Sn$_{2}$SiGeO$_{8}$ in Pm / PBEsol+D3 / direction-averaged hole mass m$_{h}$ (harmonic mean) 1.611 m₀
Bi$_{2}$Sb$_{2}$Se$_{3}$Te$_{3}$ in Cm / PBE+D3(BJ) (remark: doubtful: the gap is so narrow that the bands may be inverted) / direction-averaged hole mass m$_{h}$ (harmonic mean) 0.096 m₀
SnHfSiGeO$_{8}$ in I-4m2 / MS2 / direction-averaged hole mass m$_{h}$ (harmonic mean) 2.282 m₀
Pb$_{4}$TlCs$_{3}$Br$_{12}$ in Pm / revPBE / direction-averaged hole mass m$_{h}$ (harmonic mean) 3.132 m₀
Mo$_{2}$S$_{3}$Se in P2/m, atomically thin sheet, 2 monolayers / PBE+D3(BJ) / direction-averaged hole mass m$_{h}$ (harmonic mean) 1.284 m₀
GeTi$_{2}$SnO$_{8}$ in R3m / WC (remark: doubtful) / direction-averaged hole mass m$_{h}$ (harmonic mean) 2.452 m₀
Zn$_{3}$Mg$_{4}$O$_{7}$ in C2/m / PBEsol / direction-averaged hole mass m$_{h}$ (harmonic mean) 1.387 m₀
TiHf$_{2}$S$_{6}$ in C2/m, atomically thin sheet, 2 monolayers / GLLB-SC / direction-averaged hole mass m$_{h}$ (harmonic mean) 0.271 m₀
Al4PAsSb2 in Cm / MS2 / direction-averaged hole mass m$_{h}$ (harmonic mean) 0.259 m₀
Zn$_{4}$CdMgO$_{6}$ in P3m1 / PBE / direction-averaged hole mass m$_{h}$ (harmonic mean) 0.462 m₀
SnGe3Se4 in P21/m, sheet, 2 layers / LDA / direction-averaged hole mass m$_{h}$ (harmonic mean) 0.265 m₀
delta-GaSe in P63mc, sheet, 1 layer / PBE+D4 / direction-averaged hole mass m$_{h}$ (harmonic mean) 3.060 m₀
CsKAgSbCl6 in F-43m / PBE / direction-averaged hole mass m$_{h}$ (harmonic mean) 0.422 m₀ / maximum phonon frequency at Γ (simulation cell) 258.3 cm-1
cadmium zirconate (CdZrO$_{3}$) in R32 / PBEsol / direction-averaged hole mass m$_{h}$ (harmonic mean) 1.536 m₀ / polycrystalline shear modulus in the Voigt-Reuss-Hill approximation 41.11 GPa / VRH-averaged elastic modulus E 113.1 GPa / elastic constant C$_{11}$ 232.4 GPa / elastic constant C$_{12}$ 149.3 GPa / elastic constant C$_{13}$ 105.7 GPa
MgZnSn2O6 in R3 / r2SCAN+D3(BJ) / direction-averaged hole mass m$_{h}$ (harmonic mean) 2.042 m₀ / ZnSnO$_{3}$–MgSnO$_{3}$ mixing energy (R32 endmembers as reference) -3.759 meV atom⁻¹
In$_{6}$Se$_{5}$S in Cm / PBE+D3(BJ) / direction-averaged hole mass m$_{h}$ (harmonic mean) 0.129 m₀